Computed values

Compound & System & Theory & Remark & Result \\
\hline
amorphous In-Ga-Zn-O (In:Ga:Zn = 3:2:1) & Ga atom (bonded to 4 O at 1.79 to 1.93 Å), defect-free, quenched sample 6 & LAK on r2SCAN geometries & such values missed their lab check; a learned potential made the glass & C_Q(⁷¹Ga) 20.9 MHz \\
amorphous In-Ga-Zn-O (In:Ga:Zn = 1:4:1) & Ga atom (bonded to 4 O; to 5 O without the defect; 2.39 Å from the defect) at an O vacancy holding two H (charge +2; as one H on metal and a hydroxyl; the missing O was bonded to 3 Ga and 1 Zn; nearest metals Ga at 1.8 Å, Ga at 2.0 Å, Ga at 2.4 Å, Zn at 2.7 Å and Ga at 3.5 Å) & DFT (r2SCAN) & such values missed their lab check; a learned potential made the glass & C_Q(⁷¹Ga) 11.0 MHz; quadrupole asymmetry parameter η 0.24 \\
amorphous oxide of In and Ga in the atomic ratio 1:1 & Ga atom (bonded to 4 O at 1.83 to 1.89 Å) (the higher in coupling of 2 such), defect-free, quenched sample 8 & r2SCAN with semicore states & such values missed their lab check; a learned potential made the glass & C_Q(⁷¹Ga) -15.9 MHz \\
amorphous oxide of Ga and Zn in the atomic ratio 5:1 & Ga atom (bonded to 4 O; to 5 O without the defect; 2.23 Å from the defect) at an O vacancy (charge +2; the missing O was bonded to 3 Ga; nearest metals Ga at 1.6 Å, Ga at 2.2 Å, Ga at 2.6 Å, Ga at 3.3 Å and Ga at 3.4 Å) & LAK on r2SCAN geometries & such values missed their lab check; a learned potential made the glass; includes a lasting rearrangement of the glass & C_Q(⁷¹Ga) -19.4 MHz \\
amorphous In-Ga-Zn-O (In:Ga:Zn = 1:1:2) & Ga atom (bonded to 4 O; 3.07 Å from the defect) at an O vacancy (charge +2; the missing O was bonded to 1 In and 2 Zn; nearest metals Zn at 2.0 Å, Zn at 2.4 Å, In at 2.7 Å, Ga at 3.1 Å and Ga at 3.5 Å) & DFT (r2SCAN) & such values missed their lab check; a learned potential made the glass & C_Q(⁷¹Ga) 32.3 MHz; quadrupole asymmetry parameter η 0.60 \\
amorphous oxide of Ga and Zn in the atomic ratio 2:1 & Ga atom (bonded to 5 O; 3.97 Å from the defect) at an O vacancy (charge +2; the missing O was bonded to 2 Ga and 1 Zn; nearest metals Zn at 2.2 Å, Ga at 2.9 Å, Ga at 3.4 Å, Ga at 3.4 Å and Zn at 3.4 Å) & LAK on r2SCAN geometries & such values missed their lab check; a learned potential made the glass; includes a lasting rearrangement of the glass & C_Q(⁷¹Ga) 17.6 MHz \\
amorphous In-Ga-Zn oxide (In:Ga:Zn = 2:3:1) & Ga atom (bonded to 4 O; 3.29 Å from the defect) at an O vacancy holding two H (charge +2; as one H on metal and a hydroxyl; the missing O was bonded to 1 In, 2 Ga and 1 Zn; nearest metals Ga at 1.8 Å, Ga at 2.3 Å, In at 2.4 Å, Zn at 2.8 Å and Ga at 3.4 Å) & DFT (r2SCAN) & such values missed their lab check; a learned potential made the glass; the sign means little, as η is near 1 & C_Q(⁷¹Ga) 17.4 MHz; quadrupole asymmetry parameter η 0.92 \\
InGaZnO4 (amorphous, quench rate = 3 K/ps) & Ga atom (bonded to 5 O at 1.85 to 2.03 Å) (the lower in coupling of 2 such), defect-free, quenched sample 6 & LAK on r2SCAN geometries & such values missed their lab check; a learned potential made the glass & C_Q(⁷¹Ga) -17.3 MHz \\
amorphous oxide of In and Ga in the atomic ratio 1:5 & Ga atom (bonded to 5 O; to 4 O without the defect; 3.16 Å from the defect) at interstitial H (charge -1; as a hydroxyl; nearest metals Ga at 2.2 Å, Ga at 2.4 Å, In at 2.7 Å, In at 3.0 Å and Ga at 3.2 Å) & HSE06 on r2SCAN geometries & such values missed their lab check; a learned potential made the glass; metals trap two of the electrons, and in HSE06 such forms are almost never as stable as charge +1; includes a lasting rearrangement of the glass & C_Q(⁷¹Ga) 17.4 MHz \\
amorphous oxide of In and Ga in the atomic ratio 3:1 & Ga atom (bonded to 6 O; 3.49 Å from the defect) at an O vacancy (charge 0; the missing O was bonded to 4 In; nearest metals In at 1.7 Å, In at 2.3 Å, In at 2.6 Å, In at 2.7 Å and Ga at 2.9 Å) & HSE06 on r2SCAN geometries & such values missed their lab check; a learned potential made the glass; it may ionize in a larger cell & C_Q(⁷¹Ga) 21.1 MHz \\
amorphous In-Ga-Zn-O (In:Ga:Zn = 2:1:3) & Ga atom (bonded to 5 O at 1.87 to 2.09 Å), defect-free, quenched sample 6 & LAK on r2SCAN geometries & such values missed their lab check; a learned potential made the glass; the sign means little, as η is near 1 & C_Q(⁷¹Ga) -8.1 MHz \\
amorphous Ga2O3 & Ga atom (bonded to 4 O at 1.81 to 1.90 Å), defect-free, quenched sample 8 & LAK on r2SCAN geometries & such values missed their lab check; a learned potential made the glass & C_Q(⁷¹Ga) 21.3 MHz \\
amorphous oxide of In and Ga in the atomic ratio 2:1 & Ga atom (bonded to 5 O; 3.47 Å from the defect) at an O vacancy (charge +2; the missing O was bonded to 2 In and 1 Ga; nearest metals Ga at 2.6 Å, In at 2.6 Å, In at 2.8 Å, In at 3.2 Å and In at 3.4 Å) & HSE06 on r2SCAN geometries & such values missed their lab check; a learned potential made the glass; includes a lasting rearrangement of the glass & C_Q(⁷¹Ga) -14.1 MHz \\
amorphous In-Ga-Zn oxide (In:Ga:Zn = 1:2:1) & Ga atom (bonded to 4 O at 1.81 to 1.89 Å), defect-free, quenched sample 6 & LAK on r2SCAN geometries & such values missed their lab check; a learned potential made the glass & C_Q(⁷¹Ga) 14.3 MHz \\
amorphous oxide of In and Ga in the atomic ratio 1:2 & Ga atom (neighbours O at 1.83, 1.91 and 2.02 Å; H at 1.55 Å; nearest metal Ga at 2.92 Å; 1.55 Å from the defect) at an O vacancy holding two H (charge 0; as two H on metals; the missing O was bonded to 3 Ga; nearest metals Ga at 1.9 Å, Ga at 2.3 Å, Ga at 2.7 Å, Ga at 3.0 Å and Ga at 3.3 Å) & DFT (r2SCAN) & such values missed their lab check; a learned potential made the glass; includes a lasting rearrangement of the glass & C_Q(⁷¹Ga) -37.9 MHz; quadrupole asymmetry parameter η 0.59 \\
amorphous In-Ga-Zn-O (In:Ga:Zn = 1:3:2) & Ga atom (bonded to 4 O; 3.24 Å from the defect) at an O vacancy with one H 3.9 Å away (charge -1; as H on metal; the missing O was bonded to 2 Ga and 1 Zn; the metals nearest to the vacant site are Zn at 1.2 Å, Ga at 1.8 Å, Ga at 2.2 Å, Zn at 3.1 Å and Zn at 3.6 Å) & DFT (r2SCAN) & such values missed their lab check; a learned potential made the glass; metals trap two of the electrons, and in HSE06 such forms are almost never as stable as charge +1; includes a lasting rearrangement of the glass & C_Q(⁷¹Ga) -18.3 MHz; quadrupole asymmetry parameter η 0.74 \\
amorphous In-Ga-Zn-O (In:Ga:Zn = 1:3:6) & Ga atom (with a share of the trapped electrons; neighbours O at 1.87, 1.89 and 2.01 Å; nearest metal Zn at 2.66 Å; 1.46 Å from the defect) at an O vacancy with one H 2.3 Å away (charge -1; as H on metal; the missing O was bonded to 1 Ga and 3 Zn; the metals nearest to the vacant site are Ga at 1.5 Å, Zn at 1.7 Å, Zn at 1.7 Å, Zn at 2.6 Å and In at 3.4 Å) & HSE06 on r2SCAN geometries & such values missed their lab check; a learned potential made the glass; metals trap two of the electrons, and in HSE06 such forms are almost never as stable as charge +1 & C_Q(⁷¹Ga) -21.5 MHz; quadrupole asymmetry parameter η 0.69 \\
amorphous In-Ga-Zn-O (In:Ga:Zn = 2:1:2) & Ga atom (bonded to 5 O; to 4 O without the defect; 3.13 Å from the defect) at interstitial H (charge +1; as a hydroxyl; nearest metals Zn at 2.4 Å, Zn at 2.5 Å, Zn at 2.5 Å, In at 2.6 Å and In at 3.0 Å) & DFT (r2SCAN) & such values missed their lab check; a learned potential made the glass; includes a lasting rearrangement of the glass & C_Q(⁷¹Ga) -22.1 MHz; quadrupole asymmetry parameter η 0.71 \\
amorphous oxide of Ga and Zn in the atomic ratio 1:1 & Ga atom (bonded to 5 O at 1.90 to 2.09 Å), defect-free, quenched sample 7 & r2SCAN with semicore states & such values missed their lab check; a learned potential made the glass & C_Q(⁷¹Ga) -19.9 MHz \\